Calculated properties

hexagonal elemental silicon in P63/mmc, substitutional tin atom occupying the silicon site at the (0001) stacking fault of type I3 (T2), defect charge 0, its bulk site taken as zero
functional: r2SCAN (VASP)
remark: not checked against measurements
site energy (1.2 Å from the fault's middle, in hexagonal stacking): 0.011 eV
site energy (2.0 Å from the fault's middle, in cubic stacking): 0.051 eV
site energy (4.3 Å from the fault's middle, in cubic stacking): 0.052 eV
site energy (5.1 Å from the fault's middle, in hexagonal stacking): 0.016 eV
site energy (13.8 Å from the fault's middle, in hexagonal stacking): 0.000 eV

SiC in P63mc, interstitial He at the stacking fault (4,1) on (0001), 4H polytype, Zhdanov numbers counted towards the Si face, charge 0, relative to its lowest site in the bulk
functional: r2SCAN (VASP)
remark: not checked against measurements
site energy (9.1 Å from the fault's middle towards the anion face, beside 4 Si): 0.596 eV